First-principles data

Formula	Case	Theory	Closest C(ads)–Ir(surf) contact [Å]	Closest I(ads)–Ir(surf) contact [Å]	max. C-H bond length (adsorbate) [Å]	Intra-adsorbate C–C bond length [Å]	Carbon–iodine bond length in the adsorbate [Å]
CH2CH2I/Ir(111) (methylcyclopentadienyl precoverage 1.9 nm⁻²)	1.61 nm² surface supercell	rev-vdW-DF2	2.13	2.67	1.11	1.50	2.22